Simulation summary

compound & symmetry & method & maximum on-site magnetic moment [μB] & Js [T] & lowest energy among non-FM spin configurations, referenced to FM [meV per magnetic atom] \\
\hline
triclinic Li3Fe3Te2O12 & P1 & r2SCAN & 3.81 & 0.28 & -122 \\